First-principles data

FeNi2S4 (C2/m), on the lattice of FeV2S4 by GGA-PBEsol -> average DOS within approximately ±0.2 eV of the Fermi level 0.719 states/eV per atom, spin polarization around the Fermi energy -30.23 %, VRH shear modulus G 43.67 GPa, Hill Young's modulus E$_{H}$ 114.3 GPa, maximum local spin moment 0.804 μ_B, polycrystalline Poisson's ratio ν (Hill average) 0.308
tetragonal BaPdRuGe$_{2}$ (I$\bar{4}$m2, tetragonal) by MACE-MPA-0 (machine-learned potential) (remark: without LO-TO splitting) -> highest optical phonon frequency at Γ 224 cm⁻¹
monoclinic Co$_{2}$NiCu$_{3}$Sn$_{2}$ (Pm, monoclinic) by SevenNet-0 (machine-learned potential) -> VRH shear modulus G 29.20 GPa, Hill Young's modulus E$_{H}$ 81.46 GPa, polycrystalline Poisson's ratio ν (Hill average) 0.395, polycrystalline longitudinal elastic wave velocity v$_{l}$ 4.257 km s⁻¹, transverse wave speed c$_{T}$ in a polycrystalline solid 1.773 km s⁻¹, Debye temperature from elastic wave velocities 250.7 K
orthorhombic Tl$_{2}$SbBi (Ima2, orthorhombic) by r²SCAN -> cell volume per atom 39.3 Å³/atom
orthorhombic ordered SnS$_{0.5}$Se$_{1.5}$ (Pmm2, orthorhombic) by rVV10 -> formation energy per atom -0.22 eV per atom
hexagonal VAlO$_{3}$ (P6$_{3}$/mmc, hexagonal) by GGA-PBEsol -> net magnetic moment μ 0.40 μ_B/atom
monoclinic TiV$_{3}$Mn$_{4}$ (C2/m, monoclinic) by PET-OMat-S (machine-learned potential) -> formation energy per atom -0.32 eV per atom
paraelectric BaAl$_{2}$O$_{4}$, under biaxial strain of -1.2% in the (0001) plane by GGA-PBEsol -> E(ε) − E(0) 2.612 meV/atom, average in-plane normal stress (+ tensile, − compressive) -2.300 GPa